[rev-vdW-DF2] Al(CH3)2 adsorbed on (111)-oriented, Al/Sc-terminated Al3Sc after prior adsorption of 5.2 I atoms per nm², A = 1.16 nm² (remark: the layer rearranges into a higher form than its reference, and a lower one may exist): shortest Al_ads–Al_surf distance = 2.66 Å, nearest-neighbour Al_ads–Sc_surf distance = 2.96 Å, nearest-neighbour C_ads–Sc_surf distance = 2.69 Å, nearest-neighbour H_ads–Sc_surf distance = 2.28 Å, longest Al-C bond length in the adsorbate = 2.00 Å, longest C-H bond length in the adsorbate = 1.11 Å
[rev-vdW-DF2] Al(dmap)(CH3)2 adsorbed on Al-terminated NiAl(100), dmap: 1-dimethylamino-2-propoxide (remark: some starts fell apart, so it may be short-lived): shortest Al_ads–Al_surf distance = 2.49 Å, nearest-neighbour C_ads–Al_surf distance = 2.13 Å, nearest-neighbour O_ads–Al_surf distance = 1.91 Å, nearest-neighbour N_ads–Al_surf distance = 2.23 Å, longest Al-C bond length in the adsorbate = 2.27 Å, maximum C-C bond length within the adsorbate = 1.53 Å
[rev-vdW-DF2] Al(CH3)2Cl adsorbed on Al-terminated Ni2Al3(10-11): shortest Al_ads–Al_surf distance = 2.52 Å, nearest-neighbour C_ads–Al_surf distance = 2.14 Å, nearest-neighbour Cl_ads–Al_surf distance = 2.40 Å, longest Al-C bond length in the adsorbate = 2.25 Å, r(Al–Cl) within the adsorbate = 2.37 Å